Task: estimate the CCSD(T)//ωB97X-D3(BJ) result for the gas-phase dissociative electron attachment e⁻ + SiMe2(NEtMe) → SiMe2 + NEtMe⁻ (remark: not checked against measurements).
Answer: thermodynamic energy threshold E_thr at 0 K 2.27 eV

Task: estimate the ωB97M-V//ωB97X-D3(BJ) result for the gas-phase dissociative electron attachment e⁻ + V(SiH3)3 → V(SiH3)2 + SiH3⁻ (remark: not checked against measurements).
Answer: thermodynamic energy threshold E_thr at 0 K 0.09 eV

Q: What does CCSD(T)//ωB97X-D3(BJ) give for the capture of a free electron by vapor-phase TiH3(SH) with dissociation to TiH3⁻ + SH (remark: not checked against measurements)?
A: The thermodynamic energy threshold E_thr at 0 K is 2.26 eV.

Task: estimate the PBE0-D3(BJ)//ωB97X-D3(BJ) result for the gas-phase dissociative electron attachment e⁻ + MoCp2H2 → MoCpH2 + Cp⁻ (remark: not checked against measurements).
Answer: thermodynamic energy threshold E_thr at 0 K 3.15 eV

Task: estimate the PBE0-D3(BJ)//ωB97X-D3(BJ) result for the loss of O⁻ from SnOF on gas-phase electron attachment to leave neutral SnF (remark: not checked against measurements).
Answer: thermodynamic energy threshold E_thr at 0 K 2.04 eV

Q: What does ωB97M-V//ωB97X-D3(BJ) give for the gas-phase electron-impact dissociative ionization SiHFCl2 + e⁻ → H⁺ + SiFCl2 + 2e⁻ (remark: not checked against measurements)?
A: The thermodynamic energy threshold E_thr at 0 K is 17.49 eV.

Task: estimate the r2SCAN-D4//ωB97X-D3(BJ) result for the gas-phase dissociative electron attachment e⁻ + Ti(OMe)3(SMe) → Ti(OMe)3 + SMe⁻ (remark: not checked against measurements).
Answer: thermodynamic energy threshold E_thr at 0 K 1.35 eV

Task: estimate the B2GP-PLYP-D3(BJ)//ωB97X-D3(BJ) result for the gas-phase ion-pair formation e⁻ + Rh(C5Me5)(C2H4) → Rh(C2H4)⁺ + C5Me5⁻ + e⁻ (remark: not checked against measurements).
Answer: thermodynamic energy threshold E_thr at 0 K 9.56 eV

Q: What does ωB97M-V//ωB97X-D3(BJ) give for the gas-phase electron-impact dissociative ionization NH3 + e⁻ → H⁺ + NH2 + 2e⁻?
A: The thermodynamic energy threshold E_thr at 0 K is 17.99 eV.

Q: What does PBE0-D3(BJ)//ωB97X-D3(BJ) give for the gas-phase ion-pair formation e⁻ + GeMe2(CF3) → GeMe2⁺ + CF3⁻ + e⁻ (remark: not checked against measurements)?
A: The thermodynamic energy threshold E_thr at 0 K is 8.34 eV.

Q: What does ωB97M-V//ωB97X-D3(BJ) give for the gas-phase dissociative ionization e⁻ + PCl2(NHtBu) → PCl(NHtBu)⁺ + Cl + 2 e⁻ (remark: not checked against measurements)?
A: The thermodynamic energy threshold E_thr at 0 K is 10.02 eV.

Q: What does PBE0-D3(BJ)//ωB97X-D3(BJ) give for the gas-phase dissociative ionization e⁻ + InMe(OH)2 → In(OH)2 + CH3⁺ + 2 e⁻ (remark: not checked against measurements)?
A: The thermodynamic energy threshold E_thr at 0 K is 12.53 eV.

Task: estimate the ωB97M-V//ωB97X-D3(BJ) result for the production of NH2⁻ plus NH2CH2CH2 by dissociative attachment of a free electron to vapor-phase H2NCH2CH2NH2 (parent molecule: ethylenediamine) (remark: not checked against measurements).
Answer: thermodynamic energy threshold E_thr at 0 K 3.00 eV

Q: What does B2GP-PLYP-D3(BJ)//ωB97X-D3(BJ) give for the SnCl2⁺ + CO + 2e⁻ channel in electron ionization of gas-phase SnCl2(CO) (remark: not checked against measurements)?
A: The thermodynamic energy threshold E_thr at 0 K is 10.17 eV.

Task: estimate the r2SCAN-D4//ωB97X-D3(BJ) result for the gas-phase dissociative ionization e⁻ + MgEt2 → MgEt + C2H5⁺ + 2 e⁻ (remark: not checked against measurements).
Answer: thermodynamic energy threshold E_thr at 0 K 10.31 eV

Task: estimate the PBE0-D3(BJ)//ωB97X-D3(BJ) result for the ionizing electron–molecule collision e + As(CF3) → CF3 + As⁺ + 2e in the gas phase (remark: not checked against measurements; an atom's spin-orbit lowering may be too small).
Answer: thermodynamic energy threshold E_thr at 0 K 12.12 eV

Task: estimate the ωB97M-V//ωB97X-D3(BJ) result for the loss of O⁻ from IrOF on gas-phase electron attachment to leave neutral IrF (remark: not checked against measurements; unsure, as CCSD(T) disagrees; includes a large, rough spin-orbit shift).
Answer: thermodynamic energy threshold E_thr at 0 K 4.03 eV

Q: What does r2SCAN-D4//ωB97X-D3(BJ) give for H-atom loss on electron ionization of gaseous SnHI (products: SnI⁺ + H + 2 e⁻) (remark: not checked against measurements)?
A: The thermodynamic energy threshold E_thr at 0 K is 9.47 eV.

Q: What does PBE0-D3(BJ)//ωB97X-D3(BJ) give for the loss of Br⁻ from VBr4 on gas-phase electron attachment to leave neutral VBr3 (remark: not checked against measurements)?
A: The thermodynamic energy threshold E_thr at 0 K is -0.83 eV.

Task: estimate the B2GP-PLYP-D3(BJ)//ωB97X-D3(BJ) result for the gas-phase dissociative electron attachment e⁻ + SiMe2I2 → SiMe2I + I⁻ (remark: not checked against measurements).
Answer: thermodynamic energy threshold E_thr at 0 K 0.37 eV

Q: What does B2GP-PLYP-D3(BJ)//ωB97X-D3(BJ) give for the gas-phase ion-pair formation e⁻ + BH2Et → BH2⁻ + C2H5⁺ + e⁻ (remark: not checked against measurements; a ground state's spin is unsure)?
A: The thermodynamic energy threshold E_thr at 0 K is 12.19 eV.

Q: What does r2SCAN-D4//ωB97X-D3(BJ) give for the gas-phase electron-impact dissociative ionization MoF3Cl3 + e⁻ → Cl⁺ + MoF3Cl2 + 2e⁻ (remark: not checked against measurements)?
A: The thermodynamic energy threshold E_thr at 0 K is 15.11 eV.

Q: What does PBE0-D3(BJ)//ωB97X-D3(BJ) give for the gas-phase dissociative electron attachment e⁻ + TaF4(OH) → TaF4 + OH⁻ (remark: not checked against measurements)?
A: The thermodynamic energy threshold E_thr at 0 K is 3.31 eV.

Q: What does PBE0-D3(BJ)//ωB97X-D3(BJ) give for the gas-phase ion-pair formation e⁻ + BH(OEt) → BH⁻ + OEt⁺ (rearranged) + e⁻ (remark: not checked against measurements)?
A: The thermodynamic energy threshold E_thr at 0 K is 11.27 eV.

Q: What does B2GP-PLYP-D3(BJ)//ωB97X-D3(BJ) give for I-atom loss on electron ionization of gaseous IrI4 (products: IrI3⁺ + I + 2 e⁻) (remark: not checked against measurements; includes a large, rough spin-orbit shift; a ground state's spin is unsure)?
A: The thermodynamic energy threshold E_thr at 0 K is 10.07 eV.

Q: What does B2GP-PLYP-D3(BJ)//ωB97X-D3(BJ) give for the gas-phase dissociative ionization e⁻ + SiCpF3 → SiCpF2⁺ (rearranged) + F + 2 e⁻ (remark: not checked against measurements)?
A: The thermodynamic energy threshold E_thr at 0 K is 13.56 eV.

Task: estimate the B2GP-PLYP-D3(BJ)//ωB97X-D3(BJ) result for the gas-phase dissociative electron attachment e⁻ + Co(acac)3 → Co(acac)2⁻ + acac (acac: acetylacetonato) (remark: not checked against measurements; a ground state's spin is unsure; spin-contaminated; an electronic state is unsure).
Answer: thermodynamic energy threshold E_thr at 0 K 2.49 eV

Task: estimate the CCSD(T)//ωB97X-D3(BJ) result for the gas-phase electron-impact dissociative ionization GeBr2I2 + e⁻ → I⁺ + GeBr2I + 2e⁻ (remark: not checked against measurements).
Answer: thermodynamic energy threshold E_thr at 0 K 12.61 eV

Q: What does PBE0-D3(BJ)//ωB97X-D3(BJ) give for the gas-phase dissociative ionization e⁻ + PhNHMe → Ph⁺ + NHMe + 2 e⁻ (parent molecule: N-methylaniline)?
A: The thermodynamic energy threshold E_thr at 0 K is 12.46 eV.

Task: estimate the CCSD(T)//ωB97X-D3(BJ) result for the gas-phase dissociative ionization e⁻ + Ti(NEt2) → Ti⁺ + NEt2 + 2 e⁻ (remark: not checked against measurements; a ground state's spin is unsure).
Answer: thermodynamic energy threshold E_thr at 0 K 9.93 eV

Q: What does B2GP-PLYP-D3(BJ)//ωB97X-D3(BJ) give for electron-impact ion-pair formation from gas-phase CrO(OH) yielding CrO⁺ and OH⁻ (remark: not checked against measurements; spin-contaminated)?
A: The thermodynamic energy threshold E_thr at 0 K is 11.49 eV.

Q: What does PBE0-D3(BJ)//ωB97X-D3(BJ) give for the gas-phase dissociative ionization e⁻ + Sn(nBu)Cl2 → Sn(nBu)Cl + Cl⁺ + 2 e⁻ (remark: not checked against measurements)?
A: The thermodynamic energy threshold E_thr at 0 K is 15.60 eV.